Q: What does RPBE on r²SCAN geometries give for Ir migration by the vacancy mechanism in Ta2N (space group P-31m) (on Ta's site, paired with a vacancy of Ta) (remark: the same calculation in r2SCAN missed its lab check)?
A: The activation energy of diffusion at a fixed vacancy concentration is 2.66 eV.

Q: What does r²SCAN+rVV10 give for a gain peak (mostly the symmetric C-H stretch of CH2 bonded to two C) in the infrared difference spectrum (after less before, reacting groups only, field normal to the surface, 20 cm-1 line width) of the step Ru(EtCp)2 → C14H17Ru* + H* (Ru(EtCp)2 dissociates at a C-H bond of an ethyl's CH3) on Ir(111) (clean) (1.0 nm² cell) (remark: such values missed their lab check in r2SCAN+rVV10; the product may have lower forms)?
A: The harmonic wavenumber is 2966 cm-1.

Task: estimate the rev-vdW-DF2 on r²SCAN+rVV10 geometries result for the reaction Ca-O + H2 → Ca-H + H-O of one molecule with one Ca-O bond in amorphous CaMgSi₂O₆ network (at one 2.45 Å bond picked for a low product, with the attacked Ca bonded to 5 O, and the leaving O to 1 Si, 1 Mg and 1 Ca at angles of 98° and 137° to the bond) (remark: barely checked against measurements; a learned potential made the glass; other bonds change too; probably about 0.2 eV too low, to judge by coupled cluster on molecules; the search is unsure in glasses with a metal; includes the molecule's move from another atom, where it may react more easily).
Answer: activation barrier (from the molecule's lowest state beside the bond) 1.00 eV

Q: What does PBEsol at r²SCAN's lattice give for the Hᵢ–F_O pair in α-quartz germania (space group P3₁21, #152) (charge 0, C1 symmetry, local vibrational mode: the 2nd highest of 3, mainly a stretch of Ge-F, in a phonon gap) (remark: its lab check passed, but had no case like this)?
A: The harmonic wavenumber is 650 cm-1.

Q: What does PBEsol ΔSCF on r²SCAN+rVV10 geometries give for an N atom (bonded to 3 C, and to Cu of the surface) of intact adsorbed (3-dimethylaminopropyl)dimethylindium on Cu(111) (clean surface) (coverage 1.14 per nm²) (remark: its lab check passed, but had no case like this; partly dissociated, with a bond stretched by over 18%; at best metastable, as a reacted form is lower)?
A: The core-level N 1s binding energy (from the Fermi level, calibrated to one measured line) is 399.64 eV.

Task: estimate the r2SCAN result for an In atom (bonded to 5 O; 3.94 Å from the defect) at an O vacancy with one H 2.7 Å away (charge -1; as H on metal; the missing O was bonded to 3 In; the metals nearest to the vacant site are Ga at 1.6 Å, In at 2.1 Å, In at 2.1 Å, In at 2.2 Å and In at 3.9 Å) in amorphous phase of In-Ga-Zn-O with 10:1:1 cation stoichiometry (remark: such values missed their lab check, which had only other elements; a learned potential made the glass; it may ionize in a larger cell; metals trap two of the electrons, and in HSE06 such forms are almost never as stable as charge +1).
Answer: quadrupole coupling C_Q of ¹¹⁵In -155 MHz and field-gradient asymmetry η 0.81

Task: estimate the LAK on r²SCAN geometries result for a Zn atom (bonded to 3 O; to 4 O without the defect; 3.16 Å from the defect) at an O vacancy holding two H (charge 0; as two H on metals; the missing O was bonded to 4 Zn; nearest metals Zn at 1.7 Å, Zn at 2.0 Å, Zn at 2.5 Å, Zn at 3.1 Å and Zn at 3.4 Å) in amorphous indium-zinc oxide (1:3 In:Zn) (remark: such values missed their lab check; a learned potential made the glass; includes a lasting rearrangement of the glass).
Answer: quadrupole coupling C_Q of ⁶⁷Zn 53.8 MHz

Task: estimate the RPBE on r²SCAN geometries result for Rh diffusing by the vacancy mechanism in cobalt disilicide (space group Fm3̄m, #225) (on Co's site, paired with a vacancy of Co) (remark: not checked against measurements).
Answer: solute-vacancy binding energy (positive if they attract) 0.00 eV

Q: What does one-shot HSE06 on r²SCAN+rVV10 orbitals and geometries give for a slab model of the monoclinic Hf₀.₅Zr₀.₅O₂ (1̄11) surface (P21/c, free-standing, 6 cation layers) (Hf and Zr in alternate planes, with 2 H2O taken up on each face, doped with 1 Ti for Hf per 44 Å² cell, dopants in the second cation layer at the face with the higher vacuum level before doping) (remark: the same calculation in r2SCAN+rVV10 missed its lab check)?
A: The segregation energy from the film's middle (negative if favorable) is 0.004 eV per Ti.

Q: What does r²SCAN on r²SCAN+rVV10 geometries give for a surface Al atom (bonded to 4 O; 3.0 Å below the adsorbate-free surface's top heavy atom) beside reacted Zr(NEtMe)4 (turned into C12H33N4Zr (with H from the slab, on O)) on a-Al₂O₃ functionalized with OH at 7.2 groups/nm² (coverage 0.45 per nm²) (remark: one small patch, and a learned potential made the glass; the surface is metastable, as it has a lower form; other products may be lower)?
A: The Bader charge of Al (ground state) is 2.48 e and the Bader charge of Al (with the core hole, counting its charge) is 2.94 e.

Task: estimate the rev-vdW-DF2 result for C₂H₅ adsorbed on Rh(111) already carrying 3.0 CH₂CHCH₂ adsorbates per square nanometre (1.01 nm² cell).
Answer: shortest bond from adsorbate C to surface Rh 2.10 Å, longest C-H bond length within the adsorbate 1.11 Å and C-C bond length within the adsorbate 1.52 Å

Q: What does r²SCAN+rVV10 give for the reaction O-H* + Ti(OiPr)4 → O-Ti(OiPr)3* + iPrOH (first ligand exchange) on hydroxylated w-ZnO(101̄0) (3.0 terminal OH, 3.0 bridging OH and 3.0 H₂O per nm²) (1.34 nm² cell) (remark: this method missed its lab check on barriers; the path ends above the lowest product, and the step's own rise may be far lower)?
A: The overall barrier (largest rise from any state to a later one, desorption included) is 1.59 eV.

Task: estimate the HSE06 result for the Mn_Ga–Cd_Ga pair in wurtzite gallium nitride (space group P6₃mc, #186) (charge 0, spin 3/2, about Cs symmetry, nucleus: Ga with 4 N at 1.94 to 1.95 Å, 3.22 Å from the atom with the most spin, mean of 2 alike) (remark: the isotropic part lacks core polarization).
Answer: isotropic ⁶⁹Ga hyperfine coupling a 19.2 MHz and axial ⁶⁹Ga hyperfine coupling b (A∥ = a + 2b) 1.65 MHz

Q: What does r²SCAN molecular dynamics give for the Hf PKA in hafnia (monoclinic baddeleyite structure, axes a < b < c, β = 99°, bonded to 7 O, 192-atom cell at 0 K, kicked along [-1 0.71 -0.52], 22° from pointing at a bonded neighbour, on a line that passes 0.8 Å from the O atom 4.9 Å ahead, one trajectory after a recoil of 32.6 eV)?
A: The number of vacant Hf sites left is 0.00, the number of vacant O sites left is 1, the number of atoms left out of place (interstitial, shifted or on another element's site) is 1, the number of atoms that took a like atom's site is 2 and the final distance of the struck atom from its site is 0.2 Å.

Task: estimate the r²SCAN+rVV10//rev-vdW-DF2 result for the decomposition of (CH₃)₃CNH₂* into CH₃C(CH₂)(CH₃)NH₂* and H* over Ru(0001) with MeCp preadsorbed at 1.9 × 10¹⁴ cm⁻² (1.59 nm² cell) (remark: the same calculation in rev-vdW-DF2 missed its lab check on clean surfaces' barriers; the clean surface's cell may differ in width).
Answer: energy of the transition state less that on the clean surface, both relative to the gas 0.53 eV

Task: estimate the HSE06 result for N on O's site with added H near the interface of amorphous SiO2 on β-Ga2O3(-201) (3.1 Å into the β-Ga2O3 from interface 1) (remark: one site in one model).
Answer: net spin moment (charge state 0) 0.00 μB